Calculated properties

## bare Mo(110) versus 4H-SiC(0001), with one OH on each top Si atom, initial uptake of MoCl5 after the inhibitor aniline (100 Pa; a full layer wherever it stays), at 10 Pa precursor
transition-state theory on optB88-vdW//r²SCAN+rVV10 (no better than guessing on published processes) results
remark: r2SCAN+rVV10 missed its lab check on sticking probabilities; first steps on ideal surfaces, not a film's selectivity; this approach missed its lab check on selectivity; uptake on hydroxylated SiC may be too high
log10(rate on Mo(110) / rate on hydroxylated SiC) at 250 °C: 7.3
log10(rate on Mo(110) / rate on hydroxylated SiC) at 550 °C: 4.9